the gas-phase reaction [Zr(vinyl)4]2 → 2 Zr(vinyl)4 was studied in r2SCAN-D4//PBE0-D3(BJ) (remark: not checked against measurements), where its enthalpy of dissociation at 298 K equals 53.5 kJ/mol. the gas-phase reaction [SnBr2]2 → 2 SnBr2 was studied in CCSD(T)//PBE0-D3(BJ), where its enthalpy of dissociation at 298 K equals 105.1 kJ/mol. the gas-phase reaction [ZnCl(OtBu)]2 → 2 ZnCl(OtBu) was studied in CCSD(T)//PBE0-D3(BJ) (remark: not checked against measurements), where its enthalpy of dissociation at 298 K equals 215.1 kJ/mol. the gas-phase reaction [Mg(OEt)2]2 → 2 Mg(OEt)2 was studied in ωB97M(2)//PBE0-D3(BJ) (remark: not checked against measurements), where its enthalpy of dissociation at 298 K equals 285.1 kJ/mol. the gas-phase reaction Cu2(iPr-amd)2 → 2 Cu(iPr-amd) (iPr-amd: N,N'-diisopropylacetamidinate) was studied in r2SCAN+rVV10//PBE0-D3(BJ) (remark: not checked against measurements), where its ΔH_diss(298 K) equals 463.7 kJ/mol. Within ωB97M-V//PBE0-D3(BJ), the gas-phase reaction [ZrH4]2 → 2 ZrH4 (remark: not checked against measurements) is found to have an enthalpy of dissociation at 298 K of 169.6 kJ/mol, a reaction free energy at 298 K and 1 bar of 130 kJ/mol, a reaction free energy at 500 K and 1 bar of 104 kJ/mol and a reaction free energy at 700 K and 1 bar of 77 kJ/mol. Within ωB97M(2)//PBE0-D3(BJ), the gas-phase reaction [GaMe2(OAc)]2 → 2 GaMe2(OAc) (remark: not checked against measurements) is found to have an enthalpy of dissociation at 298 K of 75.1 kJ/mol. Within ωB97M(2)//PBE0-D3(BJ), the gas-phase reaction [BeH2]2 → 2 BeH2 (remark: not checked against measurements) is found to have an enthalpy of dissociation at 298 K of 126.8 kJ/mol. the gas-phase reaction Rh2Cl2(PF3)4 → 2 RhCl(PF3)2 was studied in ωB97M(2)//PBE0-D3(BJ) (remark: not checked against measurements), where its ΔH_diss(298 K) equals 249.5 kJ/mol. Within PBE0-D3(BJ), the gas-phase reaction [Ta(OEt)5]2 → 2 Ta(OEt)5 (remark: not checked against measurements) is found to have an enthalpy of dissociation at 298 K of 152.0 kJ/mol and an entropy change of the reaction at 298 K and 1 bar of 249 J/(mol K). the gas-phase reaction [PbBr2]2 → 2 PbBr2 was studied in PBE0-D3(BJ) (remark: not checked against measurements), where its enthalpy of dissociation at 298 K equals 121.7 kJ/mol and its entropy change of the reaction at 298 K and 1 bar equals 177 J/(mol K). the gas-phase reaction [TaCl5]2 → 2 TaCl5 was studied in ωB97M-V//PBE0-D3(BJ) (remark: not checked against measurements), where its enthalpy of dissociation at 298 K equals 64.1 kJ/mol, its reaction free energy at 298 K and 1 bar equals 9 kJ/mol, its reaction free energy at 500 K and 1 bar equals -31 kJ/mol and its reaction free energy at 700 K and 1 bar equals -69 kJ/mol. Within ωB97M(2)//PBE0-D3(BJ), the gas-phase reaction Zr2F8 → 2 ZrF4 (remark: not checked against measurements) is found to have a ΔH_diss(298 K) of 97.4 kJ/mol. Within ωB97M(2)//PBE0-D3(BJ), the gas-phase reaction [Sc(tBu)3]2 → 2 Sc(tBu)3 (remark: not checked against measurements; the functionals disagree widely; a species has a lower, rearranged form) is found to have an enthalpy of dissociation at 298 K of 139.5 kJ/mol. the gas-phase reaction [Al(NEtMe)3]2 → 2 Al(NEtMe)3 was studied in r2SCAN-D4//PBE0-D3(BJ) (remark: not checked against measurements), where its enthalpy of dissociation at 298 K equals 202.7 kJ/mol. Within CCSD(T)//PBE0-D3(BJ), the gas-phase reaction [GaCl2(OH)]2 → 2 GaCl2(OH) (remark: not checked against measurements) is found to have an enthalpy of dissociation at 298 K of 203.8 kJ/mol. Within ωB97M-V//PBE0-D3(BJ), the gas-phase reaction [GaH2(NEtMe)]2 → 2 GaH2(NEtMe) (remark: not checked against measurements) is found to have an enthalpy of dissociation at 298 K of 191.0 kJ/mol, a reaction free energy at 298 K and 1 bar of 125 kJ/mol, a reaction free energy at 500 K and 1 bar of 80 kJ/mol and a reaction free energy at 700 K and 1 bar of 36 kJ/mol. Within ωB97M(2)//PBE0-D3(BJ), the gas-phase reaction [Be(NMe2)2]2 → 2 Be(NMe2)2 (remark: not checked against measurements) is found to have an enthalpy of dissociation at 298 K of 225.1 kJ/mol. the gas-phase reaction [Au(triaz)]2 → 2 Au(triaz) (triaz: 1,3-diisopropyltriazenido) was studied in ωB97M(2)//PBE0-D3(BJ) (remark: not checked against measurements), where its enthalpy of dissociation at 298 K equals 471.5 kJ/mol. the gas-phase reaction [MoCl5]2 → 2 MoCl5 was studied in PBE0-D3(BJ) (remark: not checked against measurements; a ground state's spin is unsure), where its enthalpy of dissociation at 298 K equals 57.4 kJ/mol and its entropy change of the reaction at 298 K and 1 bar equals 194 J/(mol K). the gas-phase reaction [Zn(vinyl)2]2 → 2 Zn(vinyl)2 was studied in CCSD(T)//PBE0-D3(BJ) (remark: not checked against measurements; the dimer is a loose pair), where its enthalpy of dissociation at 298 K equals 51.1 kJ/mol. Within PBE0-D3(BJ), the gas-phase reaction [HfEt4]2 → 2 HfEt4 (remark: not checked against measurements) is found to have an enthalpy of dissociation at 298 K of 51.9 kJ/mol and an entropy change of the reaction at 298 K and 1 bar of 282 J/(mol K). Within ωB97M-V//PBE0-D3(BJ), the gas-phase reaction Ti2Br8 → 2 TiBr4 (remark: not checked against measurements) is found to have a ΔH_diss(298 K) of 13.1 kJ/mol. the gas-phase reaction Mo2I8 → 2 MoI4 was studied in PBE0-D3(BJ) (remark: not checked against measurements; a ground state's spin is unsure), where its ΔH_diss(298 K) equals 59.2 kJ/mol and its ΔrS(298 K, 1 bar) equals 173 J/(mol K).